α-aluminium oxide, Pt-on-Al substitution (Pt_{Al}), charge 0, spin 1/2, about C1 symmetry, nucleus: O with 3 Al at 1.87 to 2.04 Å and 1 Pt at 2.03 Å, 2.03 Å from the atom with the most spin by DD-PBE0 on HSE06 geometries → isotropic hyperfine interaction with the oxygen-17 nucleus -13.7 MHz, anisotropic part b of the ¹⁷O hyperfine interaction (A∥ = a_iso + 2b) -3.64 MHz, electric quadrupole interaction constant eQV_zz/h of O-17 -4.31 MHz, local spin population from Voronoi analysis 0.016 electrons